TlInO2 (R-3m)
functional: r²SCAN+rVV10
elastic shear modulus: 43 GPa
Young's modulus E: 114 GPa

SnSb2Te4 (R-3m)
functional: r²SCAN+rVV10
elastic shear modulus: 23 GPa
Young's modulus E: 56 GPa

intermetallic LaRhBi (F4̄3m, cubic)
functional: DFT-r2SCAN
elastic shear modulus: 18 GPa
Young's modulus E: 51 GPa

CeMg2Si2-type BaPd₂As₂
functional: DFT-r2SCAN
elastic shear modulus: 29 GPa
Young's modulus E: 76 GPa

intermetallic NbPt₂ (Cmcm, orthorhombic), no spin
functional: DFT-PBE
elastic shear modulus: 93 GPa
Young's modulus E: 245 GPa

Pb2ThKrO4 (P4/mmm)
functional: r²SCAN+rVV10
elastic shear modulus: 20 GPa
Young's modulus E: 48 GPa

titanium tantalum vanadium carbide TiTa₂VC₄ (I4/mmm, tetragonal)
functional: DFT-r2SCAN
elastic shear modulus: 226 GPa
Young's modulus E: 542 GPa

NiSn(BO3)2 (R-3)
functional: r²SCAN+U
elastic shear modulus: 92.3 GPa
Young's modulus E: 236 GPa